Computed values

| Formula | Space group | Method | Result |
|---|---|---|---|
| ZnIn4P4Se | R3m | DFT (LDA) | calculated direct gap Eg,dir 0.629 eV |
| BaAg3In intermetallic | I4mm | DFT-r2SCAN | a 5.071 angstrom; c 10.18 angstrom; crystallographic density Dx 7.301 g/cm3; avg. NN distance rNN 2.931 angstrom |
| Sn2Si3Ge3 | Cm | GFN1-xTB (tight binding) | vL (polycrystal) 5.092 km/s; S-wave velocity of the polycrystalline material 2.646 km/s; elastic-constant Debye temperature TD 302.0 K |
| La2CF2 | P-3m1 | r²SCAN+SOC | effective mass of electrons 0.70 mₑ |